Ag2LiAsTeSe3 (P1) by EV93 → electron effective mass 0.19 electron masses